Simulation summary

Formula; Case; Theory; Remark; Result
homogeneous gas-phase silylation step InF3 + Si2Cl6 → In(SiCl3)F2 + SiCl3F; -; PBE0-D3(BJ)//ωB97X-D3(BJ); not checked against measurements; activation enthalpy ΔH‡ at 298 K for the singlet pathway from isolated reactants 15.9 kJ/mol
WF6 + PH3 → W(PH2)F5 + HF (gas-phase protonolysis); -; r2SCAN-D4//ωB97X-D3(BJ); the same calculation in ωB97M-V missed its lab check on activation energies; activation enthalpy ΔH‡ at 298 K for the singlet pathway from isolated reactants 153.6 kJ/mol
B(CH3)(OH)2 + H2O → B(OH)3 + CH4 (gas-phase protonolysis); -; r2SCAN-D4//ωB97X-D3(BJ); the same calculation in ωB97M-V missed its lab check on activation energies; activation enthalpy ΔH‡ at 298 K for the singlet pathway from isolated reactants 130.4 kJ/mol
Ru(OH)F4 + H2O → Ru(OH)2F3 + HF (gas-phase protonolysis); -; PBE0-D3(BJ)//ωB97X-D3(BJ); "the same calculation in ωB97M-V missed its lab check on activation energies; the saddle lies below the separated products"; ΔH‡(298 K) from separated reactants on the quartet surface -53.0 kJ/mol
the gas-phase protolysis WO2Cl2 + CH3CH2OH → WO2(CH3CH2O)Cl + HCl; -; ωB97M-V//ωB97X-D3(BJ); this method missed its lab check on activation energies; activation enthalpy ΔH‡ at 298 K for the singlet pathway from isolated reactants 12.6 kJ/mol
the gas-phase protolysis ZrCl3F + HF → ZrCl2F2 + HCl; -; ωB97M-V//ωB97X-D3(BJ); this method missed its lab check on activation energies; activation enthalpy ΔH‡ at 298 K for the singlet pathway from isolated reactants -6.5 kJ/mol
the gas-phase ligand exchange B(CH3)3 + Si(CH3)3(N(CH3)2) → B(CH3)2(N(CH3)2) + Si(CH3)4; -; PW6B95-D3(BJ)//ωB97X-D3(BJ); not checked against measurements; activation enthalpy ΔH‡ at 298 K for the singlet pathway from isolated reactants 131.5 kJ/mol
Ti(OH)2Br2 + H2O → Ti(OH)3Br + HBr (gas-phase protonolysis); -; ωB97M-V//ωB97X-D3(BJ); this method missed its lab check on activation energies; activation enthalpy ΔH‡ at 298 K for the singlet pathway from isolated reactants 20.4 kJ/mol
the gas-phase protolysis Sn(CH3)2(OH)2 + H2O → Sn(CH3)(OH)3 + CH4; -; r2SCAN-D4//ωB97X-D3(BJ); the same calculation in ωB97M-V missed its lab check on activation energies; activation enthalpy ΔH‡ at 298 K for the singlet pathway from isolated reactants 100.4 kJ/mol
gas-phase reaction between Zr(N(CH3)2)4 and Si2H6 that forms ZrH(N(CH3)2)3 and CH3N(CH3)SiH2SiH3; -; r2SCAN-D4//ωB97X-D3(BJ); "not checked against measurements; the saddle lies below the separated products"; activation enthalpy ΔH‡ at 298 K for the singlet pathway from isolated reactants 16.0 kJ/mol
the gas-phase oxygen transfer Rh(hfac)(CO)2 + N2O → RhO(hfac)(CO)2 + N2; hfac: hexafluoroacetylacetonate; PW6B95-D3(BJ)//ωB97X-D3(BJ); "the same calculation in ωB97M-V missed its lab check on activation energies; a far lower saddle may exist"; enthalpy barrier at 298 K with respect to the free reactants on the triplet potential energy surface 231.7 kJ/mol
SiH(CH3)3 + PH3 → CH3SiH(CH3)PH2 + CH4 (gas-phase protonolysis); -; ωB97M-V//ωB97X-D3(BJ); this method missed its lab check on activation energies; activation enthalpy ΔH‡ at 298 K for the singlet pathway from isolated reactants 279.9 kJ/mol
the gas-phase addition MoO2(acac)2 + Si2H6 → MoO(SiH3O)(SiH3)(acac)2; acac: acetylacetonate; PW6B95-D3(BJ)//ωB97X-D3(BJ); "not checked against measurements; a lower saddle may exist"; activation enthalpy ΔH‡ at 298 K for the singlet pathway from isolated reactants 148.1 kJ/mol
insertion channel of the gas-phase SiCl2 + W(CH3)6 reaction leading to W(SiCl2CH3)(CH3)5; -; PW6B95-D3(BJ)//ωB97X-D3(BJ) (ωB97X-V for some structures); the same calculation in ωB97M-V missed its lab check on activation energies; activation enthalpy ΔH‡ at 298 K for the singlet pathway from isolated reactants -16.1 kJ/mol
Al(CH3)2Cl + H2O2 → Al(CH3)(OOH)Cl + CH4 (gas-phase protonolysis); -; PBE0-D3(BJ)//ωB97X-D3(BJ); the same calculation in ωB97M-V missed its lab check on activation energies; activation enthalpy ΔH‡ at 298 K for the singlet pathway from isolated reactants -11.4 kJ/mol
homogeneous gas-phase silylation step VOCl3 + Si2Cl6 → VO(SiCl3)Cl2 + SiCl4; -; PBE0-D3(BJ)//ωB97X-D3(BJ); not checked against measurements; activation enthalpy ΔH‡ at 298 K for the singlet pathway from isolated reactants 214.6 kJ/mol
exchange reaction Ti(CH3)Cl3(g) + SiH2I2(g) → TiCl3I(g) + SiH2ICH3(g); -; PBE0-D3(BJ)//ωB97X-D3(BJ); not checked against measurements; activation enthalpy ΔH‡ at 298 K for the singlet pathway from isolated reactants 88.3 kJ/mol
the gas-phase protolysis WOF4 + PH3 → WO(PH2)F3 + HF; -; CCSD(T)//ωB97X-D3(BJ); "the same calculation in ωB97M-V missed its lab check on activation energies; its basis overbinds saddles with such heavy atoms, so the barrier is probably too low"; activation enthalpy ΔH‡ at 298 K for the singlet pathway from isolated reactants 114.4 kJ/mol
the gas-phase ligand exchange WOF4 + GeH4 → WH(O)F3 + GeH3F; -; ωB97M-V//ωB97X-D3(BJ); not checked against measurements; activation enthalpy ΔH‡ at 298 K for the singlet pathway from isolated reactants 103.0 kJ/mol
the gas-phase protolysis SiCl(CH3)3 + CH3C(O)OH → SiCl(CH3)2(OC(CH3)(O)) + CH4; -; PBE0-D3(BJ)//ωB97X-D3(BJ); the same calculation in ωB97M-V missed its lab check on activation energies; activation enthalpy ΔH‡ at 298 K for the singlet pathway from isolated reactants 135.3 kJ/mol
exchange reaction Al(CH3)2Cl(g) + SiH2I2(g) → Al(CH3)2I(g) + SiH2ClI(g); -; PBE0-D3(BJ)//ωB97X-D3(BJ); not checked against measurements; activation enthalpy ΔH‡ at 298 K for the singlet pathway from isolated reactants 30.4 kJ/mol
the gas-phase ligand exchange Nb(CH3)3Cl2 + SiH3N(CH3)2 → Nb(N(CH3)2)(CH3)2Cl2 + SiH3CH3; -; r2SCAN-D4//ωB97X-D3(BJ); not checked against measurements; activation enthalpy ΔH‡ at 298 K for the singlet pathway from isolated reactants 82.6 kJ/mol
the gas-phase abstraction Rh(MeCp)(chd) + O → Rh(cyclo[CH2CHCHCHCHCH])(MeCp) + OH; chd: 1,3-cyclohexadiene; PBE0-D3(BJ)//ωB97X-D3(BJ); "the same calculation in ωB97M-V missed its lab check on activation energies; the saddle lies below the separated products"; enthalpy barrier at 298 K with respect to the free reactants on the triplet potential energy surface -161.9 kJ/mol
the gas-phase protolysis SiBr2Cl2 + HCl → SiBrCl3 + HBr; -; PBE0-D3(BJ)//ωB97X-D3(BJ); the same calculation in ωB97M-V missed its lab check on activation energies; activation enthalpy ΔH‡ at 298 K for the singlet pathway from isolated reactants 145.9 kJ/mol